DFT results

| Compound | Case | Theory | Remark | Result |
|---|---|---|---|---|
| amorphous InGaZnO4 (cooled at 270 K/ps) | Ga atom (bonded to 5 O; to 4 O without the defect; 2.63 Å from the defect) at interstitial H (charge +1; as a hydroxyl; nearest metals Ga at 2.6 Å, Zn at 2.7 Å, In at 2.7 Å, In at 3.0 Å and In at 3.0 Å) | HSE06 on r2SCAN geometries | such values missed their lab check; a learned potential made the glass; includes a lasting rearrangement of the glass | ⁷¹Ga NMR quadrupolar coupling parameter C_Q 7.7 MHz |
| amorphous In-Ga-Zn oxide (In:Ga:Zn = 4:1:1) | Ga atom (bonded to 4 O; 2.99 Å from the defect) at interstitial H (charge +1; as a hydroxyl; nearest metals In at 2.4 Å, In at 2.8 Å, In at 2.8 Å, In at 2.9 Å and Ga at 3.0 Å) | r2SCAN | such values missed their lab check; a learned potential made the glass | ⁷¹Ga NMR quadrupolar coupling parameter C_Q -18.1 MHz; η (EFG) 0.48 |
| am-Ga₂O₃ | Ga atom (bonded to 5 O; 1.98 Å from the defect) at an O vacancy holding one H (charge +1; as H on metal; the missing O was bonded to 3 Ga; nearest metals Ga at 1.8 Å, Ga at 2.0 Å, Ga at 2.3 Å, Ga at 3.1 Å and Ga at 3.2 Å) | HSE06 on r2SCAN geometries | such values missed their lab check; a learned potential made the glass | ⁷¹Ga NMR quadrupolar coupling parameter C_Q -28.1 MHz |
| amorphous InGaZnO_x (In/Ga/Zn molar ratio 1/3/2) | Ga atom (bonded to 4 O; 2.75 Å from the defect) at interstitial H (charge -1; as a hydroxyl; nearest metals Ga at 2.4 Å, Ga at 2.5 Å, Ga at 2.5 Å, Ga at 2.7 Å and In at 3.3 Å) | HSE06 on r2SCAN geometries | such values missed their lab check; a learned potential made the glass; it may ionize in a larger cell; metals trap two of the electrons, and in HSE06 such forms are almost never as stable as charge +1 | ⁷¹Ga NMR quadrupolar coupling parameter C_Q 17.3 MHz |
| amorphous InGaZnO_x (In/Ga/Zn molar ratio 1/1/4) | Ga atom (bonded to 4 O at 1.80 to 1.89 Å), quenched, defect-free, sample ID 3 | LAK on r2SCAN geometries | such values missed their lab check; a learned potential made the glass | ⁷¹Ga NMR quadrupolar coupling parameter C_Q 10.6 MHz |
| amorphous In-Ga-Zn oxide (In:Ga:Zn = 2:1:1) | Ga atom (bonded to 5 O; 2.85 Å from the defect) at interstitial H (charge -1; as H on metal; nearest metals Zn at 1.6 Å, Zn at 1.7 Å, In at 2.6 Å, Ga at 2.9 Å and Zn at 3.2 Å) | LAK on r2SCAN geometries | such values missed their lab check; a learned potential made the glass; usually not the lowest form at this charge; includes a lasting rearrangement of the glass | ⁷¹Ga NMR quadrupolar coupling parameter C_Q 23.6 MHz |
| amorphous Ga-Zn mixed oxide with a molar Ga-to-Zn ratio of 1:1 | Ga atom (bonded to 4 O; 3.00 Å from the defect) at interstitial H (charge -1; as H on metal; nearest metals Zn at 1.6 Å, Zn at 1.9 Å, Ga at 2.2 Å, Ga at 3.0 Å and Ga at 3.1 Å) | r2SCAN | such values missed their lab check; a learned potential made the glass; usually not the lowest form at this charge; the sign means little, as η is near 1 | ⁷¹Ga NMR quadrupolar coupling parameter C_Q 12.9 MHz; η (EFG) 0.92 |
| amorphous In-Ga-Zn oxide (In:Ga:Zn = 3:1:1) | Ga atom (bonded to 4 O at 1.80 to 1.86 Å), defect-free, quenched sample 2 | r2SCAN | such values missed their lab check; a learned potential made the glass | ⁷¹Ga NMR quadrupolar coupling parameter C_Q 25.5 MHz; η (EFG) 0.53 |
| amorphous InGaZnO_x (In/Ga/Zn molar ratio 2/2/1) | Ga atom (bonded to 4 O at 1.84 to 1.87 Å), quenched, defect-free, sample ID 7 | r2SCAN with semicore states | such values missed their lab check; a learned potential made the glass | ⁷¹Ga NMR quadrupolar coupling parameter C_Q -13.3 MHz |
| amorphous In-Ga oxide (In:Ga = 1:1) | Ga atom (bonded to 5 O at 1.85 to 2.07 Å), defect-free, quenched sample 1 | r2SCAN | such values missed their lab check; a learned potential made the glass; the sign means little, as η is near 1 | ⁷¹Ga NMR quadrupolar coupling parameter C_Q -17.9 MHz; η (EFG) 0.95 |
| amorphous InGaZnO_x (In/Ga/Zn molar ratio 1/2/1) | Ga atom (bonded to 6 O; 3.81 Å from the defect) at an O vacancy holding one H (charge -1; as H on metal; the missing O was bonded to 3 Ga; nearest metals Ga at 1.4 Å, Zn at 2.0 Å, Ga at 2.3 Å, Zn at 3.0 Å and Ga at 3.2 Å) | r2SCAN | such values missed their lab check; a learned potential made the glass; metals trap two of the electrons, and in HSE06 such forms are almost never as stable as charge +1 | ⁷¹Ga NMR quadrupolar coupling parameter C_Q 18.3 MHz; η (EFG) 0.48 |
| amorphous InGaZnO_x (In/Ga/Zn molar ratio 2/3/1) | Ga atom (bonded to 4 O at 1.82 to 1.90 Å) (the higher in coupling of 2 such), quenched, defect-free, sample ID 1 | HSE06 on r2SCAN geometries | such values missed their lab check; a learned potential made the glass | ⁷¹Ga NMR quadrupolar coupling parameter C_Q 14.2 MHz |
| amorphous In-Ga mixed oxide with a molar In-to-Ga ratio of 1:5 | Ga atom (with a share of the trapped electrons; neighbours O at 1.90, 1.90 and 1.92 Å; nearest metal Ga at 2.56 Å; 1.35 Å from the defect) at an O vacancy (charge 0; the missing O was bonded to 4 Ga; nearest metals Ga at 1.3 Å, Ga at 1.6 Å, Ga at 2.3 Å, Ga at 2.3 Å and Ga at 3.4 Å) | LAK on r2SCAN geometries | such values missed their lab check; a learned potential made the glass; the sign means little, as η is near 1 | ⁷¹Ga NMR quadrupolar coupling parameter C_Q -21.4 MHz; η (EFG) 0.95 |
| amorphous Ga-Zn mixed oxide with a molar Ga-to-Zn ratio of 5:1 | Ga atom (bonded to 5 O; 2.40 Å from the defect) at interstitial H (charge -1; as a hydroxyl; nearest metals Zn at 2.4 Å, Ga at 2.4 Å, Ga at 2.9 Å, Ga at 3.1 Å and Ga at 3.6 Å) | HSE06 on r2SCAN geometries | such values missed their lab check; a learned potential made the glass; metals trap two of the electrons, and in HSE06 such forms are almost never as stable as charge +1; includes a lasting rearrangement of the glass | ⁷¹Ga NMR quadrupolar coupling parameter C_Q -10.3 MHz |
| amorphous Ga-Zn mixed oxide with a molar Ga-to-Zn ratio of 2:1 | Ga atom (bonded to 4 O; 3.40 Å from the defect) (the higher in coupling of 2 such) at an O vacancy holding two H (charge 0; as two H on metals; the missing O was bonded to 3 Ga; nearest metals Ga at 1.9 Å, Ga at 2.0 Å, Ga at 2.4 Å, Ga at 3.3 Å and Ga at 3.4 Å) | r2SCAN | such values missed their lab check; a learned potential made the glass | ⁷¹Ga NMR quadrupolar coupling parameter C_Q 11.0 MHz; η (EFG) 0.35 |
| amorphous Ga-Zn mixed oxide with a molar Ga-to-Zn ratio of 1:2 | Ga atom (bonded to 4 O; 3.97 Å from the defect) at an O vacancy (charge +2; the missing O was bonded to 4 Zn; nearest metals Zn at 2.2 Å, Zn at 2.6 Å, Zn at 3.0 Å, Ga at 3.1 Å and Zn at 3.2 Å) | LAK on r2SCAN geometries | such values missed their lab check; a learned potential made the glass | ⁷¹Ga NMR quadrupolar coupling parameter C_Q 10.3 MHz |
| amorphous In-Ga mixed oxide with a molar In-to-Ga ratio of 1:2 | Ga atom (bonded to 4 O; 2.41 Å from the defect) at an O vacancy holding two H (charge +2; as one H on metal and a hydroxyl; the missing O was bonded to 4 Ga; nearest metals Ga at 1.8 Å, Ga at 2.0 Å, Ga at 2.2 Å, Ga at 2.2 Å and Ga at 3.3 Å) | r2SCAN | such values missed their lab check; a learned potential made the glass | ⁷¹Ga NMR quadrupolar coupling parameter C_Q 29.4 MHz; η (EFG) 0.72 |